AlGa4InN6 (010) surface in #8, 14.7 Å slab by LDA (remark: doubtful: it includes the strain energy of another functional's geometry) => surface energy 1.99 J/m2
CuAl2 in #164 by PBEsol => lattice constant a 2.854 Å, lattice constant c 6.148 Å
wurtzite MgS, V_Mg (q = 0) center, 36-atom simulation cell by r2SCAN => net spin moment of the cell 2 μB, largest spin moment on one atom 0.296 μB
La2Co2AlAs in P4mm, neutral Al vacancy, 24-atom cell by PBE => mean outward shift of the defect site's first shell of neighbours 0.078 Å, largest shift of a host atom 0.146 Å
NbW in Cmmm, (010) surface, 11.4 Å film by PBEsol => work function 4.88 eV
Ni6PtMn in #123 by PBE => lattice constant a 3.610 Å, lattice constant c 7.248 Å, density 10.59 g/cm³, mean distance to the nearest neighbour 2.532 Å, mean distance from Pt to its 12 nearest neighbours 2.578 Å
InAl2P2As in P3m1, neutral O interstitial, 24-atom cell, from the pure elements by vdW-DF2 (remark: doubtful: it includes the strain energy of another functional's geometry) => formation energy -1.75 eV
Al2AgCo (110) surface in #123, 6.0 Å slab by PBEsol => surface energy 1.67 J/m2